1. SnO2 (Fd-3m): LDA (remark: doubtful: it includes the strain energy of another functional's geometry) formation energy -1.77 eV per atom; vs expt.: SnO2 (rutile, P42/mnm): formation enthalpy = -138.8 kcal/mol, or -2.006 eV/atom
2. AuCu I, uniaxial strain ∥ [110]: -0.8%: PBEsol (remark: doubtful) mean Fermi velocity 9.401 10⁵ m/s
3. ordered Cd0.75Zn0.25S0.75Te0.25 (P3m1, trigonal), at a pressure of 4 GPa: TPSSh calculated band gap 0.57 eV
4. In4B2Sb3As3 (P-4m2): r2SCAN density 5.735 g/cm³, mean distance to the nearest neighbour 2.507 Å, lattice constant a 4.115 Å, lattice constant c 18.31 Å, mean distance from the B site to its 4 nearest neighbours 2.343 Å
5. MnNa2O4Rb (I-4, tetragonal): rMS-RPBEl (remark: doubtful: it includes the strain energy of another functional's geometry) formation energy -1.53 eV per atom
6. GaBr2 (C2/m), at 3 GPa: r2SCAN+rVV10 volume 27.6 Å³ per atom
7. C8H8Br4 (P21/c), at 0.5 GPa: r2SCAN+D3(BJ) longest distance from C to its first shell of neighbours 1.498 Å, change in volume -3.702 %
8. CGeSi3 (C2/m, monoclinic): MACE-MPA-0 (machine-learned potential) (remark: without LO-TO splitting) highest zone-center phonon 740 cm⁻¹